DFT results

AlN (hexagonal, P63mc) with 6.25% C occupancy on the Al site (3.0×10²¹ cm⁻³), periodic array of neutral dopants, undoped r2SCAN lattice, site symmetry m, no SOC by r2SCAN (remark: not checked against measurements) → percentage contribution of carbon to the conduction band minimum (CBM) 5.8 %, energy of the minority-spin conduction band edge relative to the majority-spin edge 0.118 eV